Crystal  Symmetry  Case  Functional  Remark  Result
NbSi₂C₃  No. 119  -  PBEsol+DMFT  -  largest lasting moment of a d shell in the paramagnet 0.188 μB; largest instantaneous moment of a d shell 1.650 μB; mass enhancement of the quasiparticles 1.110
VMoSi3Ge  Cm  -  PBEsol+DMFT  -  largest lasting moment of a d shell in the paramagnet 0.221 μB; largest instantaneous moment of a d shell 1.838 μB; mass enhancement of the quasiparticles 1.189
Zr2Mo3Ir  R-3m  -  PBEsol+DMFT  -  largest lasting moment of a d shell in the paramagnet 0.057 μB; largest instantaneous moment of a d shell 1.768 μB; mass enhancement of the quasiparticles 1.065
Y₂PdGe  No. 38  -  PBEsol+DMFT  -  largest lasting moment of a d shell in the paramagnet 0.021 μB; largest instantaneous moment of a d shell 0.765 μB; mass enhancement of the quasiparticles 1.003
ZrCoAs  No. 216  -  PBEsol+DMFT  -  largest lasting moment of a d shell in the paramagnet 0.045 μB; largest instantaneous moment of a d shell 1.352 μB
Ti4N  Cmmm  -  PBEsol+DMFT  -  largest lasting moment of a d shell in the paramagnet 0.156 μB; largest instantaneous moment of a d shell 1.631 μB; mass enhancement of the quasiparticles 1.234
CrGa  P213  -  PBEsol+DMFT  not the ground state  largest lasting moment of a d shell in the paramagnet 1.765 μB; largest instantaneous moment of a d shell 2.683 μB; mass enhancement of the quasiparticles 3.401
Ti2InC  P63/mmc  -2.25% uniaxial strain along [0001]  PBEsol+DMFT  -  largest lasting moment of a d shell in the paramagnet 0.065 μB; largest instantaneous moment of a d shell 1.558 μB; mass enhancement of the quasiparticles 1.110
TiAg2Al  Fm-3m  -  PBEsol+DMFT  -  largest lasting moment of a d shell in the paramagnet 0.299 μB; largest instantaneous moment of a d shell 1.717 μB; mass enhancement of the quasiparticles 1.269
CoAgCu3  R3m  -  PBEsol+DMFT  -  largest lasting moment of a d shell in the paramagnet 1.317 μB; largest instantaneous moment of a d shell 1.767 μB; mass enhancement of the quasiparticles 3.711
ZrCrGe  I4/mmm  -  PBEsol+DMFT  -  largest lasting moment of a d shell in the paramagnet 0.717 μB; largest instantaneous moment of a d shell 2.122 μB; mass enhancement of the quasiparticles 1.561
Rb₂NaAgTiSe₄  No. 21  -  PBEsol+DMFT  -  largest lasting moment of a d shell in the paramagnet 0.000 μB; largest instantaneous moment of a d shell 1.513 μB